crystal; symmetry; system; theory; remark; result
hexagonal yttrium iridium boride YIr₃B₂; P6/mmm, No. 191; -; BEEF-vdW; -; "density of states within about 0.4 eV of the Fermi level 0.367 states/eV per atom; shear modulus (Hill average) 130.0 GPa; Young's modulus (Hill average) 330.6 GPa; elastic constant C11 445.6 GPa; elastic constant C12 127.0 GPa; elastic constant C13 170.4 GPa"
orthorhombic strontium niobium oxide SrNbO₃; Pnma, No. 62; (001) slab, film 5.7 angstroms in thickness; r2SCAN meta-GGA; -; "mean distance to the nearest neighbour 2.036 Å; distance between the film's outermost nuclei 4.795 Å; shortest distance between two atoms 1.834 Å"
Rb2AgBr3; Pnma; Pb substituting for Ag, 1 in 8; r2SCAN meta-GGA; -; "net spin moment of the cell 1 μB; largest spin moment on one atom 0.345 μB"
tetragonal calcium iron iridium phosphide CaFeIrP₂; I4̄m2, No. 119; (100) slab, film 7.8 angstroms in thickness; HSE06 hybrid DFT; doubtful: it includes the strain energy of another functional's geometry; surface energy 1.59 J/m²
trigonal ytterbium aluminum silicide YbAl₂Si₂; P3̄m1, No. 164; -; GGA-PBEsol; -; energy of formation -0.36 eV per atom
monoclinic SiSSe; P2₁/c, No. 14; nanosheet, 3 ML; HISS; doubtful: the cell may not be fully relaxed; theoretical smallest direct gap 4.432 eV
tetragonal Fe₃Rh₄Cu intermetallic; P4/mmm, No. 123; Cu-site Cd (CdCu), 1/4 substitution; N12; -; "density of states within about 0.4 eV of the Fermi level 0.975 states/eV per atom; spin polarisation near the Fermi level -14.10 %; net spin moment of the cell 51.32 μB; largest spin moment on one atom 3.019 μB"
orthorhombic copper gallium germanide Cu₈GaGe₂; Immm, No. 71; -; r2SCAN meta-GGA; -; energy of formation 0.02 eV per atom
Ba2SiO4; P21/m; -; HSE06 hybrid DFT; -; shortest distance between two atoms 1.631 Å
orthorhombic vanadium gallium nitride V₃GaN; Cmcm, No. 63; neutral missing N atom (Va(N)), 30-atom simulation cell; r2SCAN meta-GGA; -; "mean outward shift of the defect site's first shell of neighbours -0.044 Å; largest shift of a host atom 0.270 Å"
tetragonal SrCaAl₄Po₈; P422, No. 89; -; r2SCAN+rVV10; -; volume 34.8 Å³ per atom
orthorhombic zirconium titanium silicide ZrTiSi₄; Pmma, No. 51; -; r2SCAN+D3(BJ); -; energy of formation -0.65 eV per atom